Computed values

An O vacancy (charge +1; the missing O was bonded to 1 In, 1 Ga and 1 Zn; nearest metals Ga at 1.7 Å, Zn at 1.9 Å, In at 2.3 Å, Ga at 2.8 Å and Ga at 3.3 Å) in low-density non-crystalline InGaZnO4 (mass density 5.53 g/cm³) was studied in DFT-r2SCAN (remark: not checked against measurements; a learned potential made the glass; this form is never the stable one in HSE06), where its overall ESR hyperfine broadening from In, Ga and H nuclei (standard deviation σ) equals 66.6 mT, its overall ESR hyperfine broadening from In, Ga and H nuclei (standard deviation σ, single dominant nucleus excluded) equals 20.2 mT and its spin participation ratio (as a fraction of a cell of about 170 atoms) equals 0.047.